Q: What does r2SCAN+U+rVV10 give for Cl6MnRbV [C2]?
A: The effective electron mass at 2° to the a* axis is 5.8 m0 and the electron effective mass me* along the b direction is 8.6 m0.

Q: What does r2SCAN+rVV10 give for Y2PoS2 [P-3m1]?
A: The me* in the ab plane is 0.52 m0 and the electron effective mass along the c axis is 0.82 m0.

Q: What does r2SCAN give for TlIn5S7 [P21/m]?
A: The electron effective mass me* along the b direction is 0.30 m0, the electron effective mass along [10−1] is 0.46 m0 and the effective electron mass at 26° to the a* axis is 0.70 m0.

Q: What does r2SCAN+U give for CuCrO2 [R-3m]?
A: The me* in the ab plane is 1.0 m0 and the electron effective mass along the c axis is 0.93 m0.

Q: What does r2SCAN give for CoH6RbZn [P312]?
A: The me* in the ab plane is 1.4 m0 and the electron effective mass along the c axis is 2.6 m0.

Q: What does r2SCAN+rVV10 give for Ba5P2O2 [Ima2]?
A: The electron m* (∥ a) is 0.30 m0, the electron effective mass along the c axis is 0.51 m0 and the electron effective mass me* along the b direction is 0.59 m0.

Task: estimate the r2SCAN+rVV10 result for HgSe2Zn [Pna2_1].
Answer: electron effective mass along the c axis 0.061 m0, electron effective mass me* along the b direction 0.062 m0 and electron m* (∥ a) 0.066 m0

Task: estimate the r2SCAN+rVV10 result for CeNa5S4 [Immm].
Answer: electron m* (∥ a) 6.9 m0 and electron effective mass me* along the b direction 19 m0

Q: What does r2SCAN+rVV10 give for Br3Lu [C2/m]?
A: The electron effective mass me* along the b direction is 0.68 m0, the electron m* at 11° relative to [101] is 0.89 m0 and the electron m* at 12° relative to [10−1] is 1.7 m0.

Task: estimate the r2SCAN+rVV10 result for C16H14F3N5O [P2_1].
Answer: electron effective mass me* along the b direction 28 m0 and electron m* (∥ a) 47 m0

Q: What does r2SCAN+rVV10 give for BaMgTe2 [Pnma]?
A: The electron effective mass along the c axis is 0.41 m0, the electron effective mass me* along the b direction is 0.42 m0 and the electron m* (∥ a) is 0.51 m0.

Task: estimate the r2SCAN+rVV10 result for AlNaTe2 [I-42d].
Answer: me* in the ab plane 0.28 m0 and electron effective mass along the c axis 0.30 m0

Task: estimate the r2SCAN+U result for BaCoDy2O5 [Immm].
Answer: electron effective mass along the c axis 0.59 m0, electron m* (∥ a) 0.81 m0 and electron effective mass me* along the b direction 1.0 m0

Q: What does r2SCAN give for TlErF4 [Cmcm]?
A: The electron effective mass me* along the b direction is 0.46 m0, the electron effective mass along the c axis is 0.72 m0 and the electron m* (∥ a) is 0.76 m0.

Task: estimate the r2SCAN result for Ag2F8GaPb [P2/m].
Answer: electron effective mass me* along the b direction 33 m0

Task: estimate the r2SCAN result for CaInNbO5 [C2/c].
Answer: electron effective mass me* along the b direction 0.51 m0, electron effective mass perpendicular to the bc plane 0.53 m0 and electron effective mass along the c axis 1.1 m0

Q: What does r2SCAN+rVV10 give for GePdSe3 [C2/m]?
A: The electron mass 7° off the a-axis is 1.2 m0 and the conduction-band effective mass normal to that direction is 0.29 m0.

Q: What does r2SCAN+rVV10 give for C18H28CoN6O12 [P-1]?
A: The electron m* at 3° relative to [110] is 8.2 m0 and the electron m* at 14° relative to [1−10] is 12 m0.

Task: estimate the r2SCAN result for Cr3RbS3 [P6_3/m].
Answer: me* in the ab plane 9.8 m0 and electron effective mass along the c axis 0.46 m0

Q: What does r2SCAN give for Cs3Rb2OsO6 [C2/m]?
A: The electron m* at 2° relative to [101] is 1.3 m0, the electron effective mass me* along the b direction is 5.9 m0 and the electron effective mass along [10−1] is 7.3 m0.

Task: estimate the r2SCAN+rVV10 result for C9H9BrN2O4 [P-1].
Answer: effective electron mass at 3° to the c direction 4.2 m0 and effective electron mass at 4° to the a* axis 18 m0

Q: What does r2SCAN give for H8HfK2Sr [I-4]?
A: The me* in the ab plane is 0.68 m0 and the electron effective mass along the c axis is 1.8 m0.

Task: estimate the r2SCAN+rVV10 result for Rb3BrClF [P21/m].
Answer: electron m* at 4° relative to [101] 0.42 m0 and conduction-band effective mass normal to that direction 0.43 m0

Q: What does r2SCAN give for K2Cu3P4O12F4 [P21/c]?
A: The electron effective mass me* along the b direction is 2.6 m0.

Q: What does r2SCAN+rVV10 give for C3H5BrN2O [P2_1/c]?
A: The electron effective mass me* along the b direction is 1.3 m0, the me* (4° from c*) is 2.0 m0 and the electron mass 4° off the a-axis is 3.8 m0.

Task: estimate the r2SCAN+rVV10 result for C2H8I2N4S2 [C2/c].
Answer: effective electron mass at 5° to the a* axis 2.9 m0, electron effective mass me* along the b direction 3.9 m0 and effective electron mass at 5° to the c direction 31 m0

Task: estimate the r2SCAN result for CrK4N2O10 [P2_1/c].
Answer: electron effective mass along the c axis 26 m0 and electron effective mass me* along the b direction 44 m0

Q: What does r2SCAN give for H5NaO6P2 [Cc]?
A: The electron mass 2° off the a-axis is 0.87 m0, the electron effective mass me* along the b direction is 0.88 m0 and the me* (2° from c*) is 4.5 m0.

Q: What does r2SCAN+U+rVV10 give for KTi2Br6 [C2/m]?
A: The electron effective mass me* along the b direction is 2.6 m0 and the electron m* (∥ a) is 2.9 m0.

Task: estimate the r2SCAN+rVV10 result for C18H20CuN4O6 [P-1].
Answer: effective electron mass at 13° to the c direction 11 m0 and effective electron mass at 14° to the a* axis 28 m0

Task: estimate the r2SCAN+rVV10 result for Cl6InK2Na3 [C2/m].
Answer: electron effective mass me* along the b direction 0.63 m0 and electron effective mass along the c axis 0.73 m0

Q: What does r2SCAN+rVV10 give for NaTl2YCl6 [R-3]?
A: The me* in the ab plane is 1.1 m0 and the electron effective mass along the c axis is 0.47 m0.